Calculated properties

Task: estimate the PBE+D3 result for a two-dimensional (2D) nanosheet of AlBN$_{2}$.
Answer: ionization energy 5.29 eV

Task: estimate the PBE+D3(BJ) result for InBAsSb (R3m).
Answer: bulk modulus 69 GPa

Task: estimate the DFT-r2SCAN result for L10 TiGa (-1.2% strain applied along the [001] axis) (remark: without LO-TO splitting).
Answer: highest zone-center phonon 275 cm⁻¹

Q: What does DFT-PBEsol give for PbCaSb4O12 (P-31m) (remark: doubtful)?
A: The hole mass (harmonic mean over directions) is 2.815 m_e.

Q: What does DFT-PBEsol give for TiPN$_{3}$ (Amm2)?
A: The computed band gap is 0.53 eV.

Q: What does DFT-PBEsol give for MgHF (F$\bar{4}$3m)?
A: The hole mass (harmonic mean over directions) is 0.836 m_e.

Task: estimate the DFT-PBEsol result for Zr$_{2}$GeSiO$_{8}$ (I$\bar{4}$).
Answer: computed band gap 4.08 eV

Q: What does r2SCAN+D3(BJ) give for KLaHf$_{2}$O$_{6}$ (Fm$\bar{3}$m)?
A: The computed band gap is 3.22 eV.

Task: estimate the DFT-PBE result for Ti (Im-3m).
Answer: density of states within about 0.2 eV of the Fermi level 2.010 states/eV per atom and mean Fermi velocity 3.234 10⁵ m/s

Task: estimate the rev-vdW-DF2 result for Al$_{2}$B$_{3}$N$_{4}$As (Cm) (at 4.5 GPa).
Answer: volume 10.9 Å³ per atom

Task: estimate the DFT-PBE result for AgCuAl2 (Cm) (+1.6% uniaxial strain along [001]).
Answer: density of states within about 0.2 eV of the Fermi level 0.335 states/eV per atom, mean Fermi velocity 9.725 10⁵ m/s, energy relative to the unstrained cell 0.991 meV/atom and uniaxial stress, positive in tension 1.068 GPa

Task: estimate the Tersoff (force field) result for SiGe (Pmm2).
Answer: volume 21.3 Å³ per atom

Q: What does PW91 give for VMnNiSn (F$\bar{4}$3m) (at 16 GPa) (remark: doubtful)?
A: The magnetic moment is 0.11 μB per atom.

Q: What does bond-order (force field) give for ordered CdSe$_{0.75}$Te$_{0.25}$ (P3m1) (+1.5% strain applied along the [0001] axis)?
A: The lowest optical phonon at the zone centre (negative if imaginary) is 37.28 cm⁻¹.

Task: estimate the SevenNet-0 (machine-learned potential) result for NiCuAl2 (Cm).
Answer: formation energy -0.44 eV per atom

Task: estimate the MACE-MPA-0 (machine-learned potential) result for Hg4SSeTe2 (P3m1).
Answer: shear modulus (Hill average) 13.74 GPa, Young's modulus (Hill average) 36.78 GPa, elastic constant C11 58.23 GPa, elastic constant C12 32.89 GPa, elastic constant C13 23.78 GPa and elastic constant C33 64.51 GPa